Calculated properties

DD-PBE0 on HSE06 geometries gives Nb_Hf-V_O in monoclinic hafnium(IV) oxide (space group P21/c) (charge -3, spin 1, on the O site with 3 Hf at a mean 2.08 Å, about C1 symmetry, nucleus: Hf with 6 O at 2.06 to 2.36 Å, 2.87 Å from the atom with the most spin) (remark: the ground state is unsure) a ∫(ρ↑ − ρ↓) dV over the atom's Voronoi cell of 0.121 electrons. PBEsol on HSE06 geometries predicts that Sr_Zr-Ta_Zr in monoclinic zirconium(IV) oxide (charge 0, spin 1/2, about C1 symmetry, nucleus: Zr with 7 O at 2.04 to 2.31 Å, 3.91 Å from the atom with the most spin) (remark: this charge is never the stable one) has a ∫(ρ↑ − ρ↓) dV over the atom's Voronoi cell of 0.008 electrons. PBEsol on HSE06 geometries predicts that Zn_Si-Li_i in c-elemental silicon (charge 0, spin 1/2, about C1 symmetry, nucleus: Si with 3 Si at 2.33 to 2.37 Å, 1 Zn at 2.50 Å and 1 Li at 2.68 Å, with the most spin) (remark: probably depends on the cell's size) has a ∫(ρ↑ − ρ↓) dV over the atom's Voronoi cell of 0.109 electrons. HSE06 gives Ge_Al-V_N in wurtzite aluminium nitride (space group P63mc) (charge -3, spin 1/2, about Cs symmetry, nucleus: Al with 4 N at 1.83 to 2.02 Å, 2.77 Å from the atom with the most spin) a ∫(ρ↑ − ρ↓) dV over the atom's Voronoi cell of -0.001 electrons, a spin-up minus spin-down s occupation in the atom's PAW sphere of -0.001 electrons and a spin-up minus spin-down p occupation in the atom's PAW sphere of -0.001 electrons. HSE06 predicts that P_Si-Ti_Si in beta-trisilicon tetranitride (charge 0, spin 1/2, about C1 symmetry, nucleus: Si with 4 N at 1.67 to 1.74 Å, 2.98 Å from the atom with the most spin) has a ∫(ρ↑ − ρ↓) dV over the atom's Voronoi cell of 0.005 electrons, a spin-up minus spin-down s occupation in the atom's PAW sphere of 0.002 electrons and a spin-up minus spin-down p occupation in the atom's PAW sphere of 0.003 electrons. HSE06 gives Al_La-V_O in A-type lanthanum sesquioxide (charge -1, spin 1/2, on the O site with 4 La at a mean 2.39 Å, about Cs symmetry, nucleus: La with 7 O at 2.36 to 2.83 Å, 3.79 Å from the atom with the most spin, mean of 2 alike) a ∫(ρ↑ − ρ↓) dV over the atom's Voronoi cell of 0.026 electrons, a spin-up minus spin-down p occupation in the atom's PAW sphere of 0.001 electrons, a d contribution to the site's PAW-sphere spin magnetisation of 0.009 electrons and an atomic f spin population ρ_f (PAW sphere) of 0.004 electrons. HSE06 predicts that vanadium substituting for silicon in 3C-carborundum (3C polytype, charge -1, spin 1, about Td symmetry, nucleus: Si with 4 C at 1.89 Å, 5.34 Å from the atom with the most spin, mean of 12 alike) has a ∫(ρ↑ − ρ↓) dV over the atom's Voronoi cell of 0.001 electrons. HSE06 gives Cd_Ga-Cd_Ga in zinc blende gallium monophosphide (space group F-43m) (charge -1, spin 1/2, about C2v symmetry, nucleus: Ga with 4 P at 2.33 to 2.37 Å, 4.48 Å from the atom with the most spin, mean of 4 alike) a ∫(ρ↑ − ρ↓) dV over the atom's Voronoi cell of -0.002 electrons, a spin-up minus spin-down s occupation in the atom's PAW sphere of -0.001 electrons, a spin-up minus spin-down p occupation in the atom's PAW sphere of -0.003 electrons and a d contribution to the site's PAW-sphere spin magnetisation of 0.003 electrons. PBEsol on HSE06 geometries gives Mn_i in zinc blende Si0.5Ge0.5 (an ordered alloy, charge 0, spin 3/2, about C3v symmetry, nucleus: Ge with 4 Si at 2.40 to 2.48 Å and 1 Mn at 2.77 Å, 2.77 Å from the atom with the most spin, mean of 3 alike) (remark: the ground state is unsure) a ∫(ρ↑ − ρ↓) dV over the atom's Voronoi cell of 0.016 electrons. HSE06 gives Ga on Ge's site next to a vacancy of Ge in diamond-cubic Ge (space group Fd-3m) (at the measured lattice, charge 0, spin 1/2, about Cs symmetry, nucleus: Ga with 3 Ge at 2.42 to 2.43 Å, part of the defect, 3.98 Å from the atom with the most spin) (remark: sensitive to the k-mesh) a ∫(ρ↑ − ρ↓) dV over the atom's Voronoi cell of -0.001 electrons, a spin-up minus spin-down p occupation in the atom's PAW sphere of -0.002 electrons and a d contribution to the site's PAW-sphere spin magnetisation of 0.001 electrons. r2SCAN on HSE06 geometries gives F_O-N_O in tetragonal HfSiO4 (hafnium(IV) silicate) (space group I41/amd) (charge -1, spin 1/2, about Cs symmetry, nucleus: Si with 4 O at 1.64 to 1.68 Å and 1 Si at 2.64 Å, 2.64 Å from the atom with the most spin) (remark: this charge is never the stable one) a ∫(ρ↑ − ρ↓) dV over the atom's Voronoi cell of 0.135 electrons. DD-PBE0 on HSE06 geometries predicts that Ca_Y-N_O in cubic yttrium sesquioxide (charge -1, spin 1/2, on the Y site with 6 O at a mean 2.28 Å, about C1 symmetry, nucleus: Y with 5 O at 2.25 to 2.37 Å and 1 N at 2.30 Å, 2.3 Å from the atom with the most spin) has a ∫(ρ↑ − ρ↓) dV over the atom's Voronoi cell of -0.002 electrons. r2SCAN on HSE06 geometries gives C on O's site next to C on O's site in HfZrO4 (space group Pc) (polar orthorhombic phase, Hf and Zr in alternate (001) planes, charge -1, spin 1/2, on the O site with 2 Hf and 2 Zr at a mean 2.19 Å and the O site with 2 Hf and 2 Zr at a mean 2.19 Å, about C1 symmetry, nucleus: Hf with 6 O at 2.04 to 2.28 Å and 1 C at 2.48 Å, 3.55 Å from the atom with the most spin, mean of 2 alike) (remark: this charge is never the stable one) a ∫(ρ↑ − ρ↓) dV over the atom's Voronoi cell of 0.066 electrons. r2SCAN on HSE06 geometries gives Be_B-N_B in h-boron nitride (space group P63/mmc) (at the measured lattice, charge 0, spin 1/2, about Cs symmetry, nucleus: N with 3 B at 1.43 to 1.44 Å, 2.89 Å from the atom with the most spin) a ∫(ρ↑ − ρ↓) dV over the atom's Voronoi cell of 0.032 electrons. r2SCAN on HSE06 geometries predicts that Y on Al's site next to interstitial O in α-Al2O3 (space group R-3c) (charge +1, spin 1/2, about C1 symmetry, nucleus: Y with 10 O at 2.02 to 3.05 Å, part of the defect, 2.45 Å from the atom with the most spin) has a ∫(ρ↑ − ρ↓) dV over the atom's Voronoi cell of -0.005 electrons. DD-PBE0 on HSE06 geometries predicts that Mn_Ga-P_N in α-gallium mononitride (charge +1, spin 3/2, about Cs symmetry, nucleus: Ga with 4 N at 1.92 to 1.98 Å, 2.89 Å from the atom with the most spin, mean of 2 alike) has a ∫(ρ↑ − ρ↓) dV over the atom's Voronoi cell of 0.005 electrons.